Simulation summary

With PBE0-D3(BJ)/SMD//B3LYP-D4, we obtain for the aqueous cleavage of the Ge-Si bond of GeH(SiH3)(OH)-SiH3 (a cluster model of SiGe) by HF with H3O⁺ (3 further explicit waters, etchant at 1 mol/L, its parts already together, direct path with no adduct) (remark: this method missed its lab check; the change with temperature is unreliable; ωB97M-V's barriers for Ge and SiGe are far above those from measured etch rates) a log10 k (Eyring, per bond, k in s⁻¹, 80 °C, 1 M preassociated etchant) of -11.3.